surface reaction Rh(hfac)(CO)₂* -> Rh(CF₃C(O)CC(CF₃)O)(CO)₂* + H* over the (111) facet of Rh precovered with 5.7 CO per nm², 1.57 nm² cell, hfac: hexafluoroacetylacetonate
functional: rev-vdW-DF2
remark: the barrier may be too high, as the path starts above the reactants' lowest state
C-H separation at the saddle point for the dissociating bond: 1.60 Å
rigid-slab imaginary frequency at the first-order saddle point, given as a positive number: 826 1/cm
q_ads(TS), net Bader charge: -0.57 e
ZPE difference between transition state and initial state: -0.17 eV

the reaction CHCCHCHCHC* → CCHCHCHCC* + H* on Al/Ru-terminated RuAl(110)
functional: rev-vdW-DF2
C-H separation at the saddle point for the dissociating bond: 1.44 Å
rigid-slab imaginary frequency at the first-order saddle point, given as a positive number: 685 1/cm
q_ads(TS), net Bader charge: -1.27 e
ZPE difference between transition state and initial state: -0.13 eV

reaction Ir(EtCp)(cod)* + O* → Ir(cyclo[CCH2CH2CHCHCH2CH2CH])(EtCp)* + OH* on Ir(211) precovered with 7.7 O per nm², 1.82 nm² cell, cod: 1,5-cyclooctadiene
functional: rev-vdW-DF2
C-H separation at the saddle point for the dissociating bond: 1.54 Å
forming H-O bond distance at the TS: 1.10 Å
rigid-slab imaginary frequency at the first-order saddle point, given as a positive number: 501 1/cm
q_ads(TS), net Bader charge: 0.21 e
ZPE difference between transition state and initial state: -0.16 eV

reaction chd* → cyclo[CH2CHCHCHCHCH]* + H* on Mo(110) precovered with 1.7 PhEt per nm², 1.75 nm² cell, PhEt: ethylbenzene, chd: 1,3-cyclohexadiene
functional: rev-vdW-DF2
remark: the layer rearranges into a higher form than its reference, and a lower one may exist; the search may have missed a lower arrangement of the layer
C-H separation at the saddle point for the dissociating bond: 1.50 Å
rigid-slab imaginary frequency at the first-order saddle point, given as a positive number: 869 1/cm
q_ads(TS), net Bader charge: -1.11 e
ZPE difference between transition state and initial state: -0.12 eV

the reaction Ru(C2H5)Cp(CO)2* → Ru(C2H4)Cp(CO)2* + H* on Ru(0001) precovered with 7.5 CO per nm², 1.59 nm² cell
functional: rev-vdW-DF2
C-H separation at the saddle point for the dissociating bond: 1.62 Å
rigid-slab imaginary frequency at the first-order saddle point, given as a positive number: 738 1/cm
q_ads(TS), net Bader charge: -0.58 e
ZPE difference between transition state and initial state: -0.16 eV